* gaseous Ta(OH)3, name: trihydroxotantalum: binary-encounter-Bethe (BEB) theory on Hartree-Fock orbitals with an ωB97M-V threshold (remark: not checked against measurements; Hartree-Fock's electronic state may differ from DFT's) Maxwell-averaged electron ionisation rate coefficient ⟨σv⟩ at T$_e$ = 2 eV 1.5e-15 m³/s, Maxwell-averaged electron ionisation rate coefficient ⟨σv⟩ at T$_e$ = 3 eV 6.2e-15 m³/s, Maxwell-averaged electron ionisation rate coefficient ⟨σv⟩ at T$_e$ = 5 eV 2.4e-14 m³/s, Maxwell-averaged electron ionisation rate coefficient ⟨σv⟩ at T$_e$ = 10 eV 8.8e-14 m³/s